Computed values

| Formula | Space group | Theory | Remark | Mean density of states in a window of roughly ±0.2 eV centred on E_F [states/eV per atom] |
|---|---|---|---|---|
| Pb2ScKO6 | Amm2 | PW91 | doubtful | 0.073 |